DFT results

r²SCAN+rVV10 predicts that the band of the torsion of OH bonded to Si (one mode per cell) at the reacting site after the step O-HfI3* + H → O-HfI2* + HI (earlier: HfI4 binds at O-H and loses I as HI) on α-cristobalite SiO2(101) surface with 4.9 single silanol groups per nm² (supercell cross-section 1.6 nm²) (remark: such values missed their lab check in r2SCAN+rVV10; the product may have lower forms) has a ν̃_harm of 458 cm⁻¹ and a vibrational wavenumber in the harmonic approximation with hydrogen exchanged for deuterium of 334 cm⁻¹.